r²SCAN gives tin at the coincidence-lattice interface of ruthenium (0001) with the nitrogen-terminated (111) face of TiN (substituting on the most open Ru site, one solute atom per 1.01 nm², matched at 16:13 surface cells, rotated by 13.9°, TiN strained by 0.3% and 0.3%) (remark: not checked against measurements; an idealized interface, with no sites tried inside the TiN) an energy of the segregated solute minus that of the solute on a substitutional site in bulk Ru of -0.29 eV.
r²SCAN gives P at the coincidence interface of Ru(0001) with Ti(0001) (one solute atom per 1.01 nm², matched at 16:13 surface cells, rotated by 13.9°, Ti strained by 2.2% and 2.2%) (remark: not checked against measurements; an idealized interface, with no sites tried inside the Ti; a lower structure may exist) an energy change on moving the solute from a substitutional site in bulk Ru to the most stable segregation site of -1.65 eV.
r²SCAN predicts that Ni at the (21-31) twin boundary in hcp Ru (substituting on the most open Ru site, one solute atom per 0.93 nm²) (remark: this method missed its lab check) has an energy of the segregated solute minus that of the solute on a substitutional site in bulk Ru of -0.12 eV.